Computed values

| crystal | symmetry | case | functional | remark | result |
|---|---|---|---|---|---|
| trigonal Al2Ta3Ti3C4 | #156 | - | TPSS | - | volume 12.9 Å³/atom |
| tetragonal Ga2NiRuCa | #119 | - | MS-PBEl | - | E_f -0.38 eV atom⁻¹ |
| orthorhombic PtPdRu2O8 | #71 | - | SevenNet-0 (machine-learned potential) | - | volume 11.1 Å³/atom |
| tetragonal AgK2SbO4 | #82 | - | PBEsol | - | volume 18.0 Å³/atom |
| cubic ZnCuPdSc | #216 | - | HSE06 | - | DOS near EF (about ±0.2 eV) 0.430 states/eV per atom; average band velocity magnitude at EF 7.580 10⁵ m/s; arithmetic mean of the Voigt and Reuss shear moduli 30.27 GPa; Hill-averaged Young's modulus 83.23 GPa; elastic stiffness c11 132.1 GPa; elastic stiffness c12 100.0 GPa |
| AlZn3 | R-3m | +3% biaxial strain in the (0001) plane | PBEsol | without LO-TO splitting | maximum zone-center phonon frequency (no LO-TO splitting) 287 1/cm |
| MgHgSe2 | Pmn21 | - | PBEsol | - | volume 25.2 Å³/atom |
| orthorhombic TiWSi | #59 | - | HSE06 | - | calculated band gap 0.00 eV |